Simulation summary

| Formula | System | Method | Remark | net Bader charge of the original adsorbate species [e] | Adsorbate-induced work-function shift, Δφ [eV] |
|---|---|---|---|---|---|
| Cl₂/C54-TiSi₂(001) adsorption system with a bare substrate | coverage 0.64 per nm², reacted: split into 2 × Cl (on Ti), 1 Cl-Cl bond opened | r²SCAN+rVV10 | the thin slab distorts; the surface is metastable, as it has a lower form | -1.27 | 0.63 |